DFT results

1. Nb3Rh7 (Cmmm, no. 65), (111) surface: r2SCAN meta-GGA workfunction 4.12 eV
2. BaCa6Mg6 (Immm, no. 71): PBEsol with the coupling to phonons Sommerfeld coefficient 42.42 mJ/(mol K²)
3. SiS2 (P21/c): strained cells' stresses (r²SCAN+rVV10) longitudinal elastic constant cl (input to AMSET) 35 GPa
4. α-B2O3 (P3121): HSE06 hybrid DFT calculated energy gap 8.46 eV [experiment: band gap = 9.0 eV (α, hexagonal)]
5. antiperovskite CInTi3 (Pm-3m, no. 221): r2SCAN meta-GGA r2SCAN resistivity of a square wire of width 8 nm at 300 K, including any spin-orbit correction 65.6 μΩ·cm, r2SCAN Drude scattering time τ of electrons at 300 K, including any SOC correction 13.6 fs, phonon-limited resistivity at 77 K from the Ziman formula (r2SCAN, including any spin-orbit correction) 5.24 μΩ·cm, unscreened plasma frequency (r2SCAN, spin-orbit corrected where applicable) 2.88 eV, (1/ρ)(dρ/dT) of the phonon-limited resistivity at 300 K in r2SCAN with any SOC correction 0.389 % per K, ratio of the resistivity along the least conductive direction to that along the most conductive 1.00
6. Zr4Co2In3Sn2 (Pbam): r2SCAN meta-GGA atomic volume 20.3 Å³/atom
7. Co3Y2 (Cmce, no. 64), nonmagnetic calculation: r²SCAN+rVV10 formation energy 0.07 eV atom⁻¹
8. Ag2CoCuO4 (P2/m, no. 10): HSE06 hybrid DFT (remark: without scattering by spins, k-mesh untested) a-axis lattice thermal conductivity at 300 K (BTE, HSE06) 37.55 W/m·K, HSE06 phonon thermal conductivity in the b direction at 300 K from Boltzmann transport theory 45.29 W/m·K, lattice thermal conductivity along the c axis at 300 K (BTE, HSE06) 39.37 W/m·K, directionally averaged lattice thermal conductivity κL of the isotopically pure crystal at 300 K from the HSE06 phonon BTE 41.91 W/m·K, κL along the highest-κL direction (BTE, HSE06, 300 K) 45.29 W/m·K
9. Ga6IrLa (P4/mmm, no. 123): r2SCAN meta-GGA magnetic moment 0.00 μ_B/atom
10. Ac2Hg5 (Ibam, no. 72): r2SCAN meta-GGA shear modulus of elasticity 13 GPa, Young's modulus of elasticity 35 GPa
11. Sr2AuGe3 (Fmmm): r2SCAN meta-GGA calculated density 6.52 g/cm3, E_compound − E_competing phases -34 meV atom⁻¹, cohesion energy 3.83 eV atom⁻¹, density of states at the Fermi energy 0.13 per eV per atom
12. NaNd3Te4 (P6_3/mmc, no. 194): r²SCAN+rVV10 B0 44 GPa
13. O4SiV2 (Fd-3m, no. 227): Boltzmann equation in r²SCAN+U (remark: without scattering by spins) r2SCAN+U Boltzmann-transport phonon thermal conductivity anisotropy factor (highest/lowest direction) at T = 300 K 1.00, κ_lat along the lowest-conductivity axis (T = 300 K, BTE, r²SCAN+U) 39.59 W/m·K, directionally averaged κL at 300 K (BTE, r2SCAN+U) 39.59 W/m·K
14. HfZr4N4 (C2/m): r²SCAN, at 300 K with vibrations V(300 K) from r2SCAN with phonon contributions 13.45 Å³/atom
15. Ir2Si2U (I4/mmm, no. 139), (112) surface: r2SCAN meta-GGA surface energy per unit area 1.96 J/m2
16. BaZnOTe (P63mc): r2SCAN meta-GGA calculated density 5.55 g/cm3, E_compound − E_competing phases 36 meV atom⁻¹, cohesion energy 4.00 eV atom⁻¹
17. Na2HgO2 (I4/mmm): HSE06 hybrid DFT calculated lowest direct bandgap 2.99 eV, calculated band gap with SOC 2.82 eV
18. sulvanite Cu3NbSe4 (P-43m): r2SCAN meta-GGA atomic volume 22.7 Å³/atom
19. AgBa2O4Sc (P4/mmm, no. 123): AMSET without the carriers' screening of phonons (r²SCAN's bands fitted to HSE06's, with spin-orbit coupling) ratio of POP to total scattering rate for electrons in the pristine crystal at T = 900 K 98 %, best-to-worst-axis S²σ ratio at 900 K from AMSET, at the electron concentration that maximizes the best-axis S²σ 3.6, n-type PF_max at 900 K (AMSET, best axis) 4.6 μW/(cm K²), electrical conductivity at an electron concentration of 10¹⁹ cm⁻³ and 900 K (AMSET) 2 S/cm, AMSET carrier mobility at an n-type doping level of 10¹⁹ cm⁻³ and T = 900 K 1 cm² V⁻¹ s⁻¹
20. LiInSi2O6 (C2/c): DD-r²SCANH with spin-orbit coupling energy by which the lowest direct gap exceeds the band gap with the DD-r2SCANH functional 0.15 eV
21. α-AlLiO6Si2: r2SCAN meta-GGA calculated density 3.17 g/cm3, E_compound − E_competing phases 7 meV atom⁻¹, cohesion energy 6.18 eV atom⁻¹ [experiment: density = 3.1 g/cm³ (alpha spodumene)]
22. HgMg2Te3 (Imm2, no. 44): HSEsol (remark: without LO-TO splitting) highest phonon wavenumber at q = 0 (without LO–TO splitting) 257 cm^-1
23. Cu2FeNa3O6 (C2/m, no. 12): r²SCAN+U B0 127 GPa
24. SSe3Zn4 (R3m, no. 160): r²SCAN's bands fitted to HSE06's (with spin-orbit coupling) bandgap of the input band structure (HSE06 with SOC) 2.40 eV
25. GeSe3Si (P2_1/c, no. 14): r²SCAN+D4 (remark: without LO-TO splitting) highest phonon wavenumber at q = 0 (without LO–TO splitting) 478 cm^-1
26. As2HNaO8V (Pc, no. 7): Boltzmann equation in r²SCAN+U (remark: without scattering by spins) r2SCAN+U Boltzmann-transport phonon thermal conductivity anisotropy factor (highest/lowest direction) at T = 300 K 1.84, κ_lat along the lowest-conductivity axis (T = 300 K, BTE, r²SCAN+U) 1.67 W/m·K, κl,avg at T = 300 K from r²SCAN+U 2.29 W/m·K
27. Ni: r2SCAN meta-GGA second-largest principal plasma energy ħω_p as a fraction of the largest 1, solar absorptance of a flat surface 26 %, visible light transmittance of a film 10 nm thick 17 %, −Re(ε)/Im(ε) at a wavelength of 633 nm 0.58, reflectivity R(λ = 633 nm) 68 %, 633 nm reflectivity contrast between light polarizations 0 points
28. HfTiW4 (F-43m, no. 216): r2SCAN meta-GGA magnetic moment 0.00 μ_B/atom
29. LaMg4Rh2 (P4_2/mnm, no. 136): r2SCAN meta-GGA calculated energy gap 0.00 eV
30. Ba3Ta2O8 (I41/a), (101) surface: r2SCAN meta-GGA surface energy per unit area 0.52 J/m2
31. GeO6Te2 (P2_1/c, no. 14), (10-4) surface: r2SCAN meta-GGA surface energy per unit area 0.78 J/m2
32. CaCu4P2 (P2_1/c, no. 14), (30-2) surface: r2SCAN meta-GGA workfunction 4.24 eV